Simulation summary

We ran DFT-PBEsol on rhombohedral Bi1 Cu2 Nb1 O6 (R3̄) (remark: doubtful: it includes the strain energy of another functional's geometry) and found that its heat of formation is -1.39 eV/atom. We ran DFT-r2SCAN on orthorhombic ordered Pt₂Ge₀.₇₅Si₀.₂₅ (Pmm2) and found that its heat of formation is -0.27 eV/atom. We ran DFT (LDA) on LiMn2Te4 (Fd-3m) (spins ferromagnetic) (remark: doubtful: it includes the strain energy of another functional's geometry) and found that its heat of formation is -0.13 eV/atom. When TaNbSb2 (Imm2) is calculated with revPBE, the heat of formation is 0.02 eV/atom. We ran DFT-PBEsol on orthorhombic Ag1 K1 S6 Ta2 (Cmmm) and found that its heat of formation is -0.73 eV/atom. We ran MACE-MPA-0 (machine-learned potential) on hexagonal Ga1 In1 S3 (P6₃/mmc) and found that its heat of formation is -0.51 eV/atom. When hexagonal Mo1 N4 Zr3 (P6̄m2) is calculated with DFT-PBE, the heat of formation is -1.26 eV/atom. We ran DFT-PBE on rhombohedral Ag1 Co1 (R3̄m) and found that its heat of formation is 0.43 eV/atom. We ran DFT-PBE on trigonal Ag1 Cl2 Na1 (P3m1) and found that its heat of formation is -1.14 eV/atom. When Ruddlesden-Popper Ba₃Zr₂S₇ (I4/mmm) is calculated with SevenNet-0 (machine-learned potential), the heat of formation is -1.88 eV/atom. When cubic ordered Si₀.₅Sn₀.₅ (Fm3̄m) is calculated with DFT-r2SCAN, the heat of formation is 0.44 eV/atom. When orthorhombic ordered Hf₀.₅Zr₀.₅O₂ (P2₁2₁2) is calculated with RPBE, the heat of formation is -3.32 eV/atom.